First-principles data

DFT (r2SCAN) gives amorphous Ni66B26P8 (remark: a learned potential made the glass) a dens. of 7.720 g cm⁻³, an average coordination number Z of 11.4, an average bond length d_avg of 2.342 Å and a formation energy of -0.231 eV atom⁻¹.
r2SCAN+rVV10 predicts that amorphous Hf0.56La0.39Sc0.05O1.78 (remark: a learned potential made the glass) has a dens. of 7.737 g cm⁻³, a Young's modulus E of 108 GPa, an average cation coordination number of 6.42, an average bond length d_avg of 2.267 Å and a formation energy of -3.76 eV atom⁻¹.
r2SCAN with HSE06's shift predicts that amorphous Ge40Sb12Se48 (remark: a learned potential made the glass; this method failed a lab check: Tauc gap, between like materials) has a calculated E_Tauc of 0.880 eV.
DFT (r2SCAN) gives amorphous In0.63Zn0.19Ga0.18O1.405 (remark: a learned potential made the glass) a zero-frequency dielectric constant of 15.1.
r2SCAN with HSE06's shift predicts that amorphous Al0.54La0.46O1.5 (remark: a learned potential made the glass) has a calculated E_Tauc of 5.67 eV and a refractive index at 633 nm of 1.873.
r2SCAN with HSE06's shift gives amorphous Si0.61Al0.15Zr0.13B0.11OxNy (N/(N+O) = 0.45) (remark: a learned potential made the glass) a calculated E_Tauc of 3.79 eV and a refractive index at 633 nm of 1.880.
r2SCAN+D3 predicts that amorphous Ge5Se50Si18Te26.9 (remark: a learned potential made the glass) has a formation energy of -0.189 eV atom⁻¹.
r2SCAN+rVV10 predicts that amorphous La0.49Zr0.31Y0.11Si0.09O1.7 (remark: a learned potential made the glass) has a dens. of 5.614 g cm⁻³, a Young's modulus E of 97.0 GPa, an average cation coordination number of 6.39, an average bond length d_avg of 2.308 Å and a formation energy of -3.68 eV atom⁻¹.